Calculated properties

A neutral Li interstitial in GaAl2As3 (space group Imm2) (30-atom cell, from the pure elements) was studied in PET-OMat-S (machine-learned potential), where its defect formation energy equals -0.3 eV.